Simulation summary

Calculations on a native O interstitial in alpha-aluminum oxide (R-3c) (charge +1, spin 1/2, about C1 symmetry, nucleus: O with 4 Al at 1.88 to 1.94 Å, 2.3 Å from the atom with the most spin) with r2SCAN on HSE06 geometries (remark: in a test radical the isotropic part was over 25% off the all-electron value) yield a ¹⁷O isotropic hyperfine coupling constant of -8.12 MHz and an anisotropic ¹⁷O hyperfine coupling constant b (A∥ = a + 2b) of -7.51 MHz.